When O at a subsurface interstitial site of the Si-terminated hexagonal-phase MoSi2(10-11) surface (the most weakly bound atom of an adsorbed layer of 9.8 O atoms/nm² (7 per cell), with the others left on the surface, most stable site up to 2.15 Å deep) is calculated with rev-vdW-DF2 (remark: this method missed its lab check on pure metals; the layer reconstructs the surface, and other reconstructions may be lower; a whole plane shifted sideways, so it may depend on the slab's size; metastable, as a structure with a displaced host atom lies lower), the relative energy (on-surface oxygen taken as zero) is 1.18 eV.